First-principles data

| Formula | System | Functional | Remark | ΔE_rxn (separated reactants → separated products) [eV] |
|---|---|---|---|---|
| hydroxyl-covered (-111) face of monoclinic-phase HfO2 with 2.3 singly coordinated and 2.3 bridging OH species per nm² | reaction O-H* + HfCl4 → O-HfCl3* + HCl at a full inhibitor layer of (dimethylamino)trimethylsilane (bound by SiMe3(NMe2) + H* → SiC3H9* + C2H7N; 3.1 per nm²), less one molecule per cell,, slab cell with a surface area of 1.31 nm² | optB88-vdW//r²SCAN+rVV10 | not checked against measurements; the reference layer relaxed to a lower form | -1.32 |